Calculated properties

When an O atom (of a hydroxyl; neighbours Ga at 1.90 Å (which has 4 O), Ga at 1.97 Å (6 O); H at 1.021 Å; 1.02 Å from the defect) at interstitial H (charge -1; as a hydroxyl; nearest metals Ga at 2.4 Å, Ga at 2.5 Å, Zn at 2.5 Å, Zn at 2.7 Å and In at 2.9 Å) in low-density non-crystalline InGaZnO4 (mass density 5.53 g/cm³) is calculated with HSE06 ΔSCF on r²SCAN geometries (remark: a learned potential made the glass; metals trap two of the electrons, and in HSE06 such forms are almost never as stable as charge +1; includes a lasting rearrangement of the glass; without the cell's charged background, about 0.2 eV higher per unit of positive charge), the core-level O 1s binding-energy shift (relative to its element's mean in the defect-free film) is 0.94 eV.
We ran LAK ΔSCF on r²SCAN geometries on an O atom (neighbours Ga at 1.90 Å (which has 4 O), In at 2.23 Å (5 O), In at 2.26 Å (6 O), In at 2.28 Å (6 O); 3.59 Å from the defect) at an O vacancy holding one H (charge -1; as H on metal; the missing O was bonded to 1 In and 2 Ga; nearest metals Zn at 1.7 Å, In at 1.8 Å, In at 2.3 Å, In at 2.4 Å and Ga at 3.5 Å) in amorphous oxide with a metal composition of In:Ga:Zn = 4:1:1 (remark: not checked against measurements; a learned potential made the glass; metals trap two of the electrons, and in HSE06 such forms are almost never as stable as charge +1; without the cell's charged background, about 0.2 eV higher per unit of positive charge) and found that its core-level O 1s binding-energy shift (relative to its element's mean in the defect-free film) is -0.25 eV.
When an O atom (in C3H9O3Si; bonded to H and O; accepting an H bond from O, donating an H bond to O) of the adsorbed product of the step O-SiMe3* + O3 → O-SiMe2(CH2-OOOH)* (earlier: SiMe3(NMe2) binds at O-H and loses NMe2 as HNMe2) on α-cristobalite SiO2(101) with 4.9 Q³ silanols/nm² (adsorbed at a surface density of 0.61 × 10¹⁴ per cm²) is calculated with r²SCAN ΔSCF on r²SCAN+rVV10 geometries (remark: not checked against measurements; the product may have lower forms; less sure, as electrons probably drifted into a level that the hole pulls down), the core-level O 1s binding-energy shift (relative to O bonded to O in gaseous O3) is -2.00 eV and the final-state (screening) part of the O 1s shift (relative to O bonded to O in gaseous O3) is -1.34 eV.
When an O atom (of a hydroxyl; neighbours Ga at 1.92 Å (which has 4 O), Zn at 2.04 Å (4 O), In at 2.47 Å (6 O); H at 1.002 Å; 1.0 Å from the defect) at interstitial H (charge +1; as a hydroxyl; nearest metals Zn at 2.2 Å, Ga at 2.4 Å, In at 2.5 Å, In at 2.8 Å and In at 2.9 Å) in amorphous oxide with a metal composition of In:Ga:Zn = 5:1:3 is calculated with HSE06 ΔSCF on r²SCAN geometries (remark: a learned potential made the glass; without the cell's charged background, about 0.2 eV higher per unit of positive charge), the core-level O 1s binding-energy shift (relative to its element's mean in the defect-free film) is 1.45 eV.